{"compound": "α-cristobalite SiO2(101) with 4.9 Q³ silanols/nm²", "system": "O atom (in a molecule with no bond to the surface; bonded to C; accepting 2 H bonds from O) of intact adsorbed acetone, coverage 0.61 × 10¹⁴ cm⁻²", "method": "HSE06 ΔSCF on r2SCAN+rVV10 geometries", "remark": "its lab check passed, but had no case like this", "O 1s binding energy (referenced to the vacuum level of the adsorbate-free surface, calibrated to one measured line) [eV]": 538.40, "XPS chemical shift of O 1s from the substrate component [eV]": 0.45}